Q: What does HISS give for In3 Pd1 Sr2 (Cm)?
A: The D(E) averaged from about 0.2 eV below to about 0.2 eV above EF is 0.252 states/eV per atom.

Task: estimate the DFT (PBEsol) result for Al2 Hf1 Pd4 Ti1 (P6̄m2).
Answer: formation enthalpy -0.77 eV atom⁻¹